With r²SCAN, we obtain for the (001) surface of AgZn2AlS4 in I-42m (ending in half a plane of Zn over 2 S) a surface energy of 0.63 J/m2.
Calculations on the (10-10) surface of Ca9Sn3O2 in P-3m1 (ending in half a plane of Ca over CaSnO, 2 Ca and CaSn) with r²SCAN yield a surface energy of 0.86 J/m2.
With r²SCAN, we obtain for Zr2InC MAX phase (10-10) (top layer In (out of Zr2In), then 2 Zr (out of Zr2In) and 2 C) a surface energy of 1.76 J/m2.
With r²SCAN, we obtain for the (11-1) face of Ag2CO3 (silver carbonate) in P21/m (top layer Ag, then 2 O) a surface energy of 0.33 J/m2.
Calculations on Fe1 Nd1 Si1 (001) in P4/nmm (top layer Nd, then Si) with r²SCAN yield a surface energy of 0.61 J/m2.
Calculations on C15 NaAu2 (100) (top layer half a layer of Au, then Na) with r²SCAN yield a surface energy of 0.76 J/m2.
With r²SCAN, we obtain for gamma-tantalum oxynitride (010) (top layer TaON, then TaON) a surface energy of 1.19 J/m2.
With r2SCAN+rVV10, we obtain for the (001) surface of ZrTiTe4 in P2/m (ending in 2 Te over ZrTi) a surface energy of 0.19 J/m2.